crystal	symmetry	system	method	remark	calculated bandgap [eV]
C10H8Br2F2Sb2Pt	P-1	(100) in-plane biaxial strain of +2%	sX-LDA	-	0.7
Al5Ru2Ta	I4/mmm	under 6 GPa pressure	PBEsol+DMFT	-	0.0
C10H24P2O4	C2/m	-	r2SCAN+D3(BJ)	-	3.6
GaBSb2	P-4m2	-	HSE06	-	0.3
SeO3 (selenium trioxide)	P-421c	under 4 GPa pressure	DD-RSH-CAM	-	6.2
Sn2GeS6	P-3m1	-	LDA	-	0.3
RhMnNi2Se8	C2/m	at 2 GPa	rVV10	not the ground state	0.0
RhCuCs2F6	Fm-3m	-	LAK	-	0.7
AlNi2Mg2	Immm	+4.5% shear deformation between [001] and [100]	r2SCAN	-	0.0
Cr5Re	Cmmm	-	mBEEF	-	0.0
RhPd3La4	P-1	P1 site ordering, fraction of unlike pairs = 25%	HSE06	-	0.0
Ge5SnS5Se	P3m1	under 4.5 GPa pressure	HSE06	-	0.0